Simulation summary

Within TASK, Sn substituting for Ga near the a-HfO2/a-InGaZnO4 interface (at a depth of 2.9 Å in amorphous InGaZnO4 from interface 1) (remark: one site in one model; shallow levels aren't counted) is found to have a stable defect charge from VBM to CBM of amorphous InGaZnO4 of 1 e.
Within HISS, substitutional tungsten (W_Ga) with additional hydrogen near the a-Al2O3/a-InGaZnO4 heterointerface (at a depth of 0.5 Å in amorphous InGaZnO4 from interface 1) (remark: one site in one model; shallow levels aren't counted; the passivant doesn't stay bonded at the defect; includes a wider rearrangement of the stack) is found to have a stable defect charge from VBM to CBM of amorphous InGaZnO4 of 4 e.
interstitial H near the interface of amorphous SiO2 on amorphous InGaZnO4 (model 2) (d = 5.0 Å from interface 2 into a-SiO2, bonding: 1 O (q = +1), 1 Si (q = -1)) was studied in TASK (remark: one site in one model; shallow levels aren't counted), where its stable defect charge from VBM to CBM of amorphous InGaZnO4 equals 1 e.